Computed values

gallium-doped c-ZnS (F-43m) (Ga on 6.25% of Zn sites, 1.6×10²¹ Ga atoms per cm³), neutral dopants arranged periodically, fixed undoped r2SCAN cell, without spin-orbit interaction; TASK on r²SCAN geometries (remark: not checked against measurements); mean energy of the minority-spin Ga s level in the conduction band (above the valence band edge) 3.84 eV; bottom of the minority-spin Ga s level in the conduction band (above the valence band edge) 3.58 eV; top of the minority-spin Ga s level in the conduction band (above the valence band edge) 3.90 eV; filling of the minority-spin Ga s level in the conduction band 0.0 %; share on Ga of the minority-spin Ga s level in the conduction band 44 %